With HSE06-D3(BJ)//r2SCAN+rVV10, we obtain for the reaction Al* + THF(g) → Al(THF)* at a top Al atom (originally bonded to 5 F) on fivefold-coordinated site on the α-AlF<sub>3</sub> (01-12) surface (1.92 nm² supercell) (remark: not checked against measurements) a ΔE of ligand uptake of -1.89 eV.
With ωB97M-V//r2SCAN+rVV10, we obtain for the reaction Al(acac)* + F* + Sn(acac)2(g) → Al(acac)2* + SnF(acac)(g) at a top Al atom (originally bonded to 4 F and 2 O) on amorphous AlOF (1.39 nm² supercell with the surface rebuilt) (remark: not checked against measurements; a state may be metastable; one site of one small amorphous model) a ΔE of ligand uptake of 0.12 eV.
With r2SCAN+rVV10, we obtain for the reaction AlCl3* + pyridine(g) → AlCl3(py)* (py = pyridine) at a top Al atom (originally bonded to 3 O) on amorphous Al<sub>2</sub>O<sub>3</sub> with an unpassivated surface (1.11 nm² supercell) (remark: not checked against measurements; a state may be metastable; one patch of a glass that a learned potential made) a ΔE of ligand uptake of -1.28 eV.
Calculations on the reaction Ga(Me2amd)* + F* + H(Me2amd)(g) → Ga(Me2amd)2* + HF(g) (Me2amd = N,N'-dimethylacetamidinate) at a top Ga atom (originally bonded to 3 F and 2 O) on fluorinated β-Ga<sub>2</sub>O<sub>3</sub> (010) surface with an F coverage of 11.6 nm⁻² (1.37 nm² supercell) with HSE06-D3(BJ)//r2SCAN+rVV10 (remark: not checked against measurements; a state may be metastable; the surface is metastable, as it has a lower form) yield a ΔE of ligand uptake of 0.15 eV.
Calculations on the reaction Hf(OCH3)* + CH3OH(g) → Hf(OCH3)2* + H* (on O) at a top Hf atom (originally bonded to 6 O) on bare (-111) surface of monoclinic HfO<sub>2</sub> (1.31 nm² supercell) with ωB97M-V//r2SCAN+rVV10 (remark: not checked against measurements) yield a ΔE of ligand uptake of -1.73 eV.
Calculations on the reaction In* + F* + Hacac(g) → In(acac)* + HF(g) at a top In atom (originally bonded to 3 O and 3 F) on fluorinated (111) facet of bixbyite In<sub>2</sub>O<sub>3</sub> carrying 3.4 F per square nanometre (1.78 nm² supercell) with rev-vdW-DF2//r2SCAN+rVV10 (remark: not checked against measurements; a state may be metastable) yield a ΔE of ligand uptake of -0.16 eV.
Calculations on the reaction Zr(C2H5)2* + F* + C2H6(g) → Zr(C2H5)3* + HF(g) at the added Zr atom (originally bonded to 6 F) on β-ZrF<sub>4</sub>(100) + 1 ZrF<sub>4</sub> unit (1.54 nm² supercell) with rev-vdW-DF2//r2SCAN+rVV10 (remark: not checked against measurements) yield a ΔE of ligand uptake of 2.97 eV.
With r2SCAN+rVV10, we obtain for the reaction Ga(CH3)* + F* + CH4(g) → Ga(CH3)2* + HF(g) at a top Ga atom (originally bonded to 5 F) on five-coordinate site of GaF<sub>3</sub>(01-12) (2.01 nm² supercell) (remark: not checked against measurements; a state may be metastable) a ΔE of ligand uptake of 1.95 eV.
With r2SCAN+rVV10, we obtain for the reaction Hf(acac)3* + F* + Hacac(g) → Hf(acac)4* + HF(g) at a top Hf atom (originally bonded to 5 F and 1 O) on amorphous HfO<sub>2</sub> with 6.7×10¹⁴ F atoms/cm² (1.19 nm² supercell) (remark: not checked against measurements; a state may be metastable; crowded by its periodic images; one patch of a glass that a learned potential made; the surface is metastable, as it has a lower form) a ΔE of ligand uptake of 0.26 eV.
With rev-vdW-DF2//r2SCAN+rVV10, we obtain for the reaction Hf(CH3)* + F* + CH4(g) → Hf(CH3)2* + HF(g) at a top Hf atom (originally bonded to 6 F) on amorphous HfOF<sub>2</sub> (1.39 nm² supercell) (remark: not checked against measurements; one site of one small amorphous model) a ΔE of ligand uptake of 2.67 eV.
With RPBE//r2SCAN+rVV10, we obtain for the reaction ZrCl* + F* + SiCl4(g) → ZrCl2* + SiFCl3(g) at a top Zr atom (originally bonded to 6 F) on ZrF<sub>4</sub> (β polymorph), (100) surface (1.54 nm² supercell) (remark: not checked against measurements) a ΔE of ligand uptake of 0.15 eV.
Calculations on the reaction Zn* + DME(g) → Zn(DME)* (DME = 1,2-dimethoxyethane) at a top Zn atom (originally bonded to 4 F and 1 O) on fluorinated wz-ZnO(10-10), 11.9 F nm⁻² (1.34 nm² supercell) with rev-vdW-DF2//r2SCAN+rVV10 (remark: not checked against measurements; the surface is metastable, as it has a lower form) yield a ΔE of ligand uptake of -1.14 eV.
Calculations on the reaction Cd* + F* + HCl(g) → CdCl* + HF(g) at a top Cd atom (originally bonded to 7 F) on (111) facet of CdF<sub>2</sub> (1.50 nm² supercell) with r2SCAN+rVV10 (remark: not checked against measurements) yield a ΔE of ligand uptake of -0.76 eV.
With ωB97M-V//r2SCAN+rVV10, we obtain for the reaction HfH2* + F* + SiH4(g) → HfH3* + SiH3F(g) at a top Hf atom (originally bonded to 6 F) on amorphous HfF<sub>4</sub> (1.39 nm² supercell) (remark: not checked against measurements; includes a rearrangement of the surface; one site of one small amorphous model) a ΔE of ligand uptake of 0.83 eV.
With RPBE//r2SCAN+rVV10, we obtain for the reaction Mn* + Hacac(g) → Mn(acac)* + H* (on O) at a top Mn atom (originally bonded to 5 O) on bare MnO(100) (1.35 nm² cell) (remark: not checked against measurements) a ΔE of ligand uptake of -0.14 eV.
Calculations on the reaction Mg* + Cl* + CH3OH(g) → Mg(OCH3)* + HCl(g) at a top Mg atom (originally bonded to 5 Cl) on (10-14) facet of MgCl<sub>2</sub> (1.56 nm² supercell) with rev-vdW-DF2//r2SCAN+rVV10 (remark: not checked against measurements) yield a ΔE of ligand uptake of 0.17 eV.
With r2SCAN+rVV10, we obtain for the reaction Sc(NMe2)* + F* + Ga(NMe2)3(g) → Sc(NMe2)2* + GaF(NMe2)2(g) at a top Sc atom (originally bonded to 5 F) on five-coordinate site of ScF<sub>3</sub>(100) (1.62 nm² supercell) (remark: not checked against measurements; a state may be metastable) a ΔE of ligand uptake of 0.79 eV.
Calculations on the reaction Mg* + pyridine(g) → Mg(py)* (py = pyridine) at a top Mg atom (originally bonded to 5 F) on MgF2(110) (1.58 nm² cell) with ωB97M-V//r2SCAN+rVV10 (remark: not checked against measurements) yield a ΔE of ligand uptake of -1.50 eV.
With ωB97M-V//r2SCAN+rVV10, we obtain for the reaction Sn* + F* + CH4(g) → Sn(CH3)* + HF(g) at a top Sn atom (originally bonded to 5 O and 1 F) on rutile SnO<sub>2</sub>(110) fluorinated to a coverage of 9.3 F atoms/nm² (1.29 nm² supercell) (remark: not checked against measurements; a state may be metastable; sensitive to the slab's thickness) a ΔE of ligand uptake of 0.43 eV.
With RPBE//r2SCAN+rVV10, we obtain for the reaction Ni(hfac)* + Hhfac(g) → Ni(hfac)2* + H* (on O) at a top Ni atom (originally bonded to 5 O) on bare NiO(100) surface (1.38 nm² supercell) (remark: not checked against measurements; crowded by its periodic images) a ΔE of ligand uptake of -0.11 eV.
With rev-vdW-DF2//r2SCAN+rVV10, we obtain for the reaction NiBr* + Cl* + HBr(g) → NiBr2* + HCl(g) at a top Ni atom (originally bonded to 5 Cl) on (10-14) facet of NiCl<sub>2</sub> (1.44 nm² supercell) (remark: not checked against measurements) a ΔE of ligand uptake of -0.15 eV.
With RPBE//r2SCAN+rVV10, we obtain for the reaction RhCl2* + PMe3(g) → RhCl2(PMe3)* at the added Rh atom (originally bonded to 3 Rh) on Rh(111) with an adatom (1.55 nm² cell) (remark: not checked against measurements; a state may be metastable; its electronic state is in doubt; r2SCAN+rVV10's magnetism here may be an artefact) a ΔE of ligand uptake of -1.20 eV.
Calculations on the reaction Zn(acac)* + F* + Sn(acac)2(g) → Zn(acac)2* + SnF(acac)(g) at the added Zn atom (originally bonded to 5 F) on ZnF<sub>2</sub>(110) surface with one added formula unit of ZnF<sub>2</sub> (1.65 nm² supercell) with HSE06-D3(BJ)//r2SCAN+rVV10 (remark: not checked against measurements) yield a ΔE of ligand uptake of -0.63 eV.
With RPBE//r2SCAN+rVV10, we obtain for the reaction YH2* + F* + SiH4(g) → YH3* + SiH3F(g) at a top Y atom (originally bonded to 8 F) on (010) facet of YF<sub>3</sub> (1.66 nm² supercell) (remark: not checked against measurements) a ΔE of ligand uptake of 1.18 eV.
With RPBE//r2SCAN+rVV10, we obtain for the reaction Ti(acac)* + Hacac(g) → Ti(acac)2* + H* (on O) at a top Ti atom (originally bonded to 5 O) on bare anatase TiO<sub>2</sub>(101) surface (1.55 nm² supercell) (remark: not checked against measurements; a state may be metastable) a ΔE of ligand uptake of 0.32 eV.
Calculations on the reaction Si* + F* + Hacac(g) → Si(acac)* + HF(g) at a top Si atom (originally bonded to 3 O and 1 F) on amorphous SiO<sub>2</sub> with 4.1×10¹⁴ F atoms/cm² (1.45 nm² supercell) with rev-vdW-DF2//r2SCAN+rVV10 (remark: not checked against measurements; a state may be metastable; one patch of a glass that a learned potential made) yield a ΔE of ligand uptake of 0.55 eV.